Q: What does PET-MAD-S 1.6 (machine-learned potential) give for Nb<sub>4</sub>SbSe<sub>8</sub> [F-43m]?
A: The formation energy per atom is -0.8 eV per atom.

Q: What does HSE06 give for Na on the Sr site in Sr<sub>2</sub>Rh<sub>3</sub>Sn [R-3m] (1 out of 8)?
A: The mean density of states in a window of roughly ±0.4 eV centred on E<sub>F</sub> is 0.387 states/eV per atom.

Task: estimate the HSE06 result for the (010) LaTaN<sub>2</sub>O surface [P2<sub>1</sub>/m] (7.8 Å thin film).
Answer: surface energy σ 1.0 J/m2

Task: estimate the mBEEF result for pyrite-type PdSe<sub>2</sub>.
Answer: mean density of states in a window of roughly ±0.4 eV centred on E<sub>F</sub> 0.546 states/eV per atom

Q: What does r2SCAN+SOC give for the (100) BaAg<sub>2</sub>Sn<sub>2</sub> surface [I4/mmm] (7.2 Å thin film)?
A: The surface energy σ is 0.8 J/m2.

Q: What does r²SCAN give for a neutral missing O atom (next to 1 Al and 1 V) in AlVO<sub>4</sub> [Pnc2] (24-atom host supercell, chemical potentials taken from the elemental phases)?
A: The defect formation enthalpy ΔH<sub>f</sub> is 4.3 eV.

Q: What does HSE06 give for the (100) ordered Hf<sub>0.5</sub>Zr<sub>2.5</sub>C<sub>2</sub> surface [C2/m] (20.8 Å thin film)?
A: The WF is 2.9 eV.

Q: What does v2-sregTM give for the (001) BaIn<sub>4</sub>Bi<sub>2</sub> surface [P4<sub>2</sub>/mnm] (8.0 Å thin film)?
A: The mean density of states in a window of roughly ±0.2 eV centred on E<sub>F</sub> is 0.392 states/eV per atom.

Q: What does WC give for the (11-20) ZnIn<sub>4</sub>P<sub>4</sub>S surface [R3m] (8.2 Å thin film)?
A: The CBM depth below vacuum is 3.8 eV.

Task: estimate the TASK result for IrIn3 [Cmcm].
Answer: mean density of states in a window of roughly ±0.4 eV centred on E<sub>F</sub> 0.346 states/eV per atom

Q: What does HSE06 give for a neutral missing Si atom (8-fold site) in C49 TiSi<sub>2</sub> (supercell of 30 atoms)?
A: The mean density of states in a window of roughly ±0.4 eV centred on E<sub>F</sub> is 0.251 states/eV per atom.

Q: What does r²SCAN give for the (100) BaZnGe<sub>3</sub> surface [I4mm] (9.4 Å thin film) (remark: doubtful)?
A: The mean density of states in a window of roughly ±0.2 eV centred on E<sub>F</sub> is 0.379 states/eV per atom.

Q: What does r²SCAN give for Si on the Ga site (5-fold site) in La<sub>2</sub>Rh<sub>4</sub>Ga<sub>3</sub>Al [C222] (1 out of 9)?
A: The mean density of states in a window of roughly ±0.4 eV centred on E<sub>F</sub> is 0.518 states/eV per atom.

Q: What does vdW-DF-C09 give for Zn on the Al site (10-fold site) in δ-FeAl<sub>3</sub>Si<sub>2</sub> [Pbcn] (1 out of 12) (remark: doubtful: it includes the strain energy of another functional's geometry)?
A: The substitution energy E<sub>sub</sub> is 0.3 eV.

Task: estimate the rMS-RPBEl result for a neutral Pt-on-Y antisite defect in Y<sub>2</sub>Pt<sub>3</sub>AgGe<sub>4</sub> [P-4m2] (30-atom host supercell, chemical potentials taken from the elemental phases) (remark: doubtful: it includes the strain energy of another functional's geometry).
Answer: defect formation enthalpy ΔH<sub>f</sub> 4.1 eV

Task: estimate the HSE06 result for Te on the Se site in La<sub>2</sub>AsSe [P4/mmm] (1 out of 8) (remark: doubtful: it includes the strain energy of another functional's geometry).
Answer: substitution energy E<sub>sub</sub> 1.0 eV

Task: estimate the r2SCAN+D3(BJ) result for the (100) NaLiZnO<sub>2</sub> surface [C2/m] (15.8 Å thin film).
Answer: ionization energy 4.1 eV

Task: estimate the r2SCAN+D3(BJ) result for the (11-20) Ga<sub>5</sub>N<sub>2</sub>As<sub>2</sub>Sb surface [R3m] (3.7 Å thin film).
Answer: CBM depth below vacuum 3.6 eV

Q: What does r²SCAN give for V substituting for Cr (12-fold site) in Cr23C6 [Fm-3m] (1 in 23)?
A: The substitution energy E<sub>sub</sub> is -0.6 eV.

Q: What does MS-PBEl give for Cd<sub>2</sub>SnGeAs<sub>4</sub> [C2]?
A: The calculated band gap is 0.0 eV.

Task: estimate the PBEsol result for Ru on the vanadium site in A15 V<sub>3</sub>Co (1 out of 24).
Answer: mean density of states in a window of roughly ±0.4 eV centred on E<sub>F</sub> 1.108 states/eV per atom

Q: What does r²SCAN give for N substituting for O (site 1 of 4) in HfNb3O8 [R-3m] (12.5% N) (remark: doubtful: the average over energy may be far from the value at the Fermi level itself, and can even change the other way)?
A: The mean density of states in a window of roughly ±0.4 eV centred on E<sub>F</sub> is 0.725 states/eV per atom.

Q: What does PBEsol give for Mg3HgSSe3 [Pm]?
A: The Voigt–Reuss–Hill shear modulus is 14.71 GPa, the E<sub>VRH</sub> is 40.23 GPa, the polycrystalline Poisson's ratio ν (Hill average) is 0.367, the polycrystalline longitudinal sound velocity is 4.012 km/s, the aggregate shear-wave velocity V<sub>S</sub> is 1.839 km/s and the Debye characteristic temperature from elastic data is 208.6 K.

Task: estimate the N12 result for the (100) YAgS<sub>2</sub> surface [P2/m] (13.0 Å thin film).
Answer: CBM depth below vacuum 2.6 eV

Q: What does HSE06 give for MgZnGe<sub>3</sub>O<sub>8</sub> [Cm] (remark: doubtful: it includes the strain energy of another functional's geometry)?
A: The formation energy per atom is -1.9 eV per atom.

Task: estimate the PBEsol result for YNi<sub>2</sub>Ga [R-3m].
Answer: mean density of states in a window of roughly ±0.2 eV centred on E<sub>F</sub> 0.594 states/eV per atom, average electron speed at the Fermi level 4.898 10⁵ m/s, Voigt–Reuss–Hill shear modulus 45.49 GPa, E<sub>VRH</sub> 118.8 GPa, elastic stiffness coefficient c<sub>11</sub> 212.6 GPa and elastic stiffness coefficient c<sub>12</sub> 88.77 GPa

Q: What does PBEsol give for the (110) Zn<sub>2</sub>PAt surface [I-42d] (6.3 Å thin film)?
A: The ionization energy is 5.8 eV.

Q: What does rev-vdW-DF2 give for Pb substituting for Ge in Hf2Ge [I4/mcm] (1 in 8)?
A: The mean density of states in a window of roughly ±0.4 eV centred on E<sub>F</sub> is 0.447 states/eV per atom.

Task: estimate the PBEsol result for Be substituting for Cd in zinc-blende CdSe [F-43m] (1 in 16).
Answer: calculated largest spacing between adjacent energy levels near the Fermi level 0.608 eV and calculated occupied-unoccupied gap 0.608 eV
In the lab, undoped CdSe (zincblende, F-43m) shows a band gap of 1.67 eV.

Task: estimate the PBEsol result for the (110) surface of Hf2Zn2Ga [Cmmm] (4.0 Å film).
Answer: mean density of states in a window of roughly ±0.2 eV centred on E<sub>F</sub> 1.105 states/eV per atom

Task: estimate the PBEsol+SOC result for a two-dimensional crystal of MnC2O6 [R-3] (1 layer thick).
Answer: hole effective mass (harmonic mean over directions) 1.370 m_0, largest single-site spin moment (m<sub>max</sub>) 2.757 Bohr magnetons and max. abs. orbital moment on a single atom 0.019 Bohr magnetons

Q: What does HSE06 give for the (110) Ag<sub>9</sub>Cu surface [P4/m] (9.0 Å thin film) (remark: doubtful: it includes the strain energy of another functional's geometry)?
A: The surface energy σ is 1.0 J/m2.